Simulation summary

At the M05 level, NaHgBiF6 (P3) shows a theoretical max. energy gap near EF of 5.943 eV and a theoretical energy gap between occupied and unoccupied states of 5.943 eV.

At the HSE12s level, the (100) surface of BaPt3As (Cmcm) (12.7 Å film) shows a theoretical Eg of 0.00 eV.

According to PET-OMat-S (machine-learned potential), Rb2Ag2HfTe4 (C222) has an E_f of -0.77 eV/atom.

At the HSE06 level, a (110)-cut slab of Ti3V (about 11 Å thick, with Ta for the outermost Ti) shows a workfunction of 3.64 eV.

At the r2SCAN level, the Mg2GeSi2O8(001) surface (C2/m) (15.2 Å film) shows a ⟨dNN⟩ of 1.708 angstrom, a distance between the top and bottom atomic planes of the slab of 14.49 angstrom and a minimum interatomic distance of 1.562 angstrom.

At the HISS+SOC level, the CsGaCl3(010) surface (P-1) (6.6 Å film) shows a theoretical minimum direct band gap of 5.605 eV.

At the HSE06 level, the ZrCoC(10-10) surface (P-62m) (20.6 Å film) (remark: doubtful: the cells may be in different spin or electronic states, so their differences needn't come from the stated change) shows a net magnetic moment μ of 0.44 μB/atom.

At the PBEsol level, the Ba2Mg2ScBi4(001) surface (C2/m) (7.2 Å film) shows a surface energy of 0.47 J/m².

At the LDA level, a neutral vanadium antisite on the aluminum site (14-fold site) in V2Al3 (C2/m) (30-atom cell, V-rich) (remark: doubtful: it includes the strain energy of another functional's geometry) shows a formation energy E_f of 0.41 eV.

At the PBEsol level, a neutral rhodium vacancy defect (Vac(Rh)) in ordered Ta2.5Nb0.5Rh (P-4m2) (32-atom cell) shows a DOS within ~0.4 eV of EF of 0.800 states/eV per atom.

According to PBEsol+D3(BJ), Rb6TeSe5 (P31m) (remark: doubtful: it includes the strain energy of another functional's geometry) has a formation energy referenced to the P-62m phases of RbSe and RbTe of 4.773 meV/atom.

According to r2SCAN+D3(BJ), a platinum dopant on a copper site (Pt(Cu)) (next to 7 Cu, 4 Ga and 1 Ge) in Cu4GaGe (Imma) (6.25% Pt) (remark: doubtful: the cells may differ in a second way, such as a distortion that only some of them made, so their differences needn't come from the stated change) has a DOS within ~0.4 eV of EF of 0.226 states/eV per atom.